Calculated properties

At the DFT-PBEsol level, nickeline (NiAs) in P63/mmc (-2% biaxial strain in the (0001) plane) shows a (0001) out-of-plane strain of 2.056 %. According to DFT-PBEsol, 2H-SiC in P6₃mc ((0001) biaxial strain, ε = +1%) has a (0001) out-of-plane strain of -0.205 %.